First-principles data

amorphous mixed oxide of indium, gallium and zinc in the atomic proportions 3:2:1, O atom (bonded to 2 In and 2 Ga; 2.76 Å from the defect) at an O vacancy holding one H (charge +1; as H on metal; the missing O was bonded to 2 In, 1 Ga and 1 Zn; nearest metals Ga at 1.9 Å, Zn at 2.1 Å, In at 2.3 Å, In at 2.7 Å and In at 3.2 Å) | HSE06 on r2SCAN geometries (remark: such values missed their lab check; a learned potential made the glass) | ¹⁷O QCC (C_Q): -2.39 MHz
amorphous mixed oxide of indium, gallium and zinc in the atomic proportions 2:1:3, O atom (bonded to 2 Ga and 1 Zn at 1.83 to 1.89 Å), melt-quench model no. 6, without defects | r²SCAN (remark: such values missed their lab check; a learned potential made the glass) | ¹⁷O QCC (C_Q): 5.14 MHz | quadrupolar asymmetry parameter η_Q: 0.31
distorted, bare (100) slab of cubic TaN, C atom (bonded to 3 H and C; one of 8 alike) of intact adsorbed Ti(OiPr)4, adsorbed at a surface density of 0.65 × 10¹⁴ per cm² | PBEsol ΔSCF on r2SCAN+rVV10 geometries (remark: not checked against measurements; the thin slab distorts; the surface is metastable, as it has a lower form; the slab is probably too thin, so it may be 0.4 eV off; the hole is probably overscreened in this small cell) | core-level C 1s binding-energy shift (relative to C bonded to 3 H and C in gaseous Ti(OiPr)4, after adding the adsorbate-free surface's work function): -1.08 eV
decomposition of adsorbed CH₃OH to adsorbed CH₃ and adsorbed OH on Ir(211) with 12.8 preadsorbed F atoms per nm², surface cell area 1.09 nm² | optB88-vdW//rev-vdW-DF2 (remark: the same calculation in rev-vdW-DF2 missed its lab check on clean surfaces' barriers; the barrier may be far too high, as the path may not begin at the reactant's lowest pose; any barrier to entering the layer is left out) | E_TS − E(gas-phase reactant): 0.20 eV